An O atom (bonded to 2 Ga and 1 Zn; to 1 In, 2 Ga and 1 Zn without the defect; 2.64 Å from the defect) at interstitial H (charge -1; as a hydroxyl; nearest metals Ga at 2.5 Å, Ga at 2.6 Å, Zn at 2.6 Å, In at 2.7 Å and Ga at 2.8 Å) in a-InGaZnO4 cooled at a rate of 270 × 10¹² K/s was studied in r2SCAN (remark: not checked against measurements; a learned potential made the glass; it may ionize in a larger cell; metals trap two of the electrons, and in HSE06 such forms are almost never as stable as charge +1; includes a lasting rearrangement of the glass; without the cell's charged background, about 0.2 eV higher per unit of positive charge; with the core hole its sign may differ), where its O 1s binding energy shift in the initial-state approximation, relative to the O mean in the pristine film equals -0.10 eV and its O 1s binding energy shift in the initial-state approximation, relative to the same atom without the defect equals -0.18 eV.